DFT results

According to PBEsol, AsBiSe (Pnma) has a density of states within about 0.4 eV of the Fermi level of 0.122 states/eV per atom.